Calculated properties

formula  symmetry  method  enthalpy of formation [eV atom⁻¹]
ordered InAs<sub>0.25</sub>P<sub>0.75</sub>  P-43m  PET-MAD-S 1.6 (machine-learned potential)  -0.37